{"compound": "indium gallium oxide (amorphous, 2 In per 1 Ga)", "system": "O atom (bonded to 3 In and 1 Ga; 3.89 Å from the defect) at interstitial H (charge +1; as a hydroxyl; nearest metals Ga at 2.2 Å, Ga at 2.5 Å, In at 2.7 Å, In at 2.8 Å and Ga at 2.8 Å)", "method": "LAK on r²SCAN geometries", "remark": "such values missed their lab check; a learned potential made the glass", "¹⁷O quadrupole coupling C_Q (eQV_zz/h) [MHz]": -3.51}
{"compound": "amorphous In-Ga-Zn oxide (In:Ga:Zn = 1:1:2)", "system": "O atom (bonded to 2 In, 1 Ga and 1 Zn; 2.71 Å from the defect) at an O vacancy with one H 3.4 Å away (charge -1; as H on metal; the missing O was bonded to 1 Ga and 3 Zn; the metals nearest to the vacant site are Zn at 1.5 Å, Ga at 1.6 Å, Zn at 2.8 Å, Zn at 3.3 Å and Zn at 3.4 Å)", "method": "HSE06 on r²SCAN geometries", "remark": "such values missed their lab check; a learned potential made the glass; metals trap two of the electrons, and in HSE06 such forms are almost never as stable as charge +1; the sign means little, as η is near 1", "¹⁷O quadrupole coupling C_Q (eQV_zz/h) [MHz]": 3.12}
{"compound": "gallium zinc oxide (amorphous, 1 Ga per 5 Zn)", "system": "O atom (bonded to 4 Zn; 3.00 Å from the defect) at interstitial H (charge -1; as H on metal; nearest metals Zn at 1.6 Å, Ga at 1.7 Å, Ga at 3.1 Å, Zn at 3.2 Å and Zn at 3.4 Å)", "method": "HSE06 on r²SCAN geometries", "remark": "such values missed their lab check; a learned potential made the glass; usually not the lowest form at this charge; the sign means little, as η is near 1", "¹⁷O quadrupole coupling C_Q (eQV_zz/h) [MHz]": 3.46}
{"compound": "indium gallium oxide (amorphous, 3 In per 1 Ga)", "system": "O atom (bonded to 3 In at 2.06 to 2.11 Å), quenched structure 6, no defects", "method": "HSE06 on r²SCAN geometries", "remark": "such values missed their lab check; a learned potential made the glass", "¹⁷O quadrupole coupling C_Q (eQV_zz/h) [MHz]": 4.92}
{"compound": "amorphous mixed oxide of indium, gallium and zinc in the atomic proportions 1:2:1", "system": "O atom (bonded to 1 In and 2 Ga; 3.33 Å from the defect) at an O vacancy with one H 3.9 Å away (charge -1; as H on metal; the missing O was bonded to 2 Ga and 1 Zn; the metals nearest to the vacant site are Ga at 1.3 Å, Ga at 2.1 Å, In at 2.1 Å, Ga at 3.3 Å and Ga at 3.4 Å)", "method": "LAK on r²SCAN geometries", "remark": "such values missed their lab check; a learned potential made the glass; metals trap two of the electrons, and in HSE06 such forms are almost never as stable as charge +1", "¹⁷O quadrupole coupling C_Q (eQV_zz/h) [MHz]": 4.28}
{"compound": "amorphous mixed oxide of indium, gallium and zinc in the atomic proportions 2:1:2", "system": "O atom (bonded to 3 In and 1 Zn; 3.72 Å from the defect) at an O vacancy holding one H (charge +1; as H on metal; the missing O was bonded to 3 In and 1 Zn; nearest metals In at 1.8 Å, Zn at 2.0 Å, In at 2.2 Å, Ga at 3.5 Å and Zn at 3.7 Å)", "method": "r2SCAN", "remark": "such values missed their lab check; a learned potential made the glass; includes a lasting rearrangement of the glass; the sign means little, as η is near 1", "¹⁷O quadrupole coupling C_Q (eQV_zz/h) [MHz]": -1.51, "electric-field-gradient (EFG) asymmetry η": 0.97}
{"compound": "indium gallium oxide (amorphous, 1 In per 1 Ga)", "system": "O atom (bonded to 1 In and 2 Ga; to 3 Ga without the defect; 3.94 Å from the defect) at an O vacancy holding one H (charge -1; as H on metal; the missing O was bonded to 1 In and 2 Ga; nearest metals Ga at 1.7 Å, In at 2.0 Å, Ga at 3.0 Å, Ga at 3.5 Å and Ga at 3.5 Å)", "method": "HSE06 on r²SCAN geometries", "remark": "such values missed their lab check; a learned potential made the glass; it may ionize in a larger cell; metals trap two of the electrons, and in HSE06 such forms are almost never as stable as charge +1; includes a lasting rearrangement of the glass", "¹⁷O quadrupole coupling C_Q (eQV_zz/h) [MHz]": 4.17}
{"compound": "amorphous mixed oxide of indium, gallium and zinc in the atomic proportions 1:1:4", "system": "O atom (bonded to 1 In and 3 Zn at 1.96 to 2.09 Å), quenched structure 6, no defects", "method": "HSE06 on r²SCAN geometries", "remark": "such values missed their lab check; a learned potential made the glass", "¹⁷O quadrupole coupling C_Q (eQV_zz/h) [MHz]": -2.97}
{"compound": "indium zinc oxide (amorphous, 1 In per 2 Zn)", "system": "O atom (bonded to 2 In and 2 Zn at 2.02 to 2.22 Å), quenched structure 3, no defects", "method": "r2SCAN", "remark": "such values missed their lab check; a learned potential made the glass", "¹⁷O quadrupole coupling C_Q (eQV_zz/h) [MHz]": 2.21, "electric-field-gradient (EFG) asymmetry η": 0.12}
{"compound": "amorphous Ga2O3", "system": "O atom (bonded to 3 Ga at 1.84 to 1.97 Å), quenched structure 6, no defects", "method": "r2SCAN", "remark": "such values missed their lab check; a learned potential made the glass", "¹⁷O quadrupole coupling C_Q (eQV_zz/h) [MHz]": 7.15, "electric-field-gradient (EFG) asymmetry η": 0.47}
{"compound": "amorphous mixed oxide of indium, gallium and zinc in the atomic proportions 3:2:1", "system": "O atom (bonded to 2 Ga and 1 Zn; 2.99 Å from the defect) at interstitial H (charge -1; as H on metal; nearest metals Zn at 1.7 Å, Zn at 1.8 Å, Ga at 3.1 Å, Zn at 3.1 Å and Ga at 3.2 Å)", "method": "r2SCAN", "remark": "such values missed their lab check; a learned potential made the glass; usually not the lowest form at this charge", "¹⁷O quadrupole coupling C_Q (eQV_zz/h) [MHz]": 6.07, "electric-field-gradient (EFG) asymmetry η": 0.52}
{"compound": "amorphous mixed oxide of indium, gallium and zinc in the atomic proportions 3:1:1", "system": "O atom (bonded to 4 In; 3.19 Å from the defect) at interstitial H (charge -1; as H on metal; nearest metals In at 1.9 Å, In at 1.9 Å, Ga at 3.2 Å, Ga at 3.3 Å and Ga at 3.3 Å)", "method": "HSE06 on r²SCAN geometries", "remark": "such values missed their lab check; a learned potential made the glass; usually not the lowest form at this charge", "¹⁷O quadrupole coupling C_Q (eQV_zz/h) [MHz]": 3.43}